DFT results

formula, space group, method, result
Mn5Fe3, "Cmmm, No. 65", DFT (r2SCAN), unscreened Drude plasma energy 2.98 eV; lowest principal unscreened plasma frequency 2.60 eV; lowest plasmon excitation energy 8.38 eV; quasi-static Q_LSPR (−ε1/ε2) at 633 nm 0.05; solar energy absorption of an opaque layer 40 %; visible light transmittance of a 10 nm film 16 %
Nb2Ni2Al, "Cmmm, No. 65", DFT (r2SCAN), unscreened Drude plasma energy 4.63 eV; lowest principal unscreened plasma frequency 3.01 eV; lowest plasmon excitation energy 16.69 eV; solar energy absorption of an opaque layer 40 %; visible light transmittance of a 10 nm film 17 %; spectral extent of optical hyperbolicity 0.00 eV
CuAu2Te4, "C2/m, No. 12", DFT (r2SCAN), unscreened Drude plasma energy 6.30 eV; lowest principal unscreened plasma frequency 5.79 eV; lowest plasmon excitation energy 15.49 eV; quasi-static Q_LSPR (−ε1/ε2) at 633 nm 2.0; solar energy absorption of an opaque layer 23 %; visible light transmittance of a 10 nm film 40 %
Ba2Au3InBi4, "P-4m2, No. 115", r2SCAN+rVV10, unscreened Drude plasma energy 4.19 eV; lowest principal unscreened plasma frequency 1.16 eV; lowest plasmon excitation energy 10.65 eV; solar energy absorption of an opaque layer 44 %; visible light transmittance of a 10 nm film 27 %; spectral extent of optical hyperbolicity 0.43 eV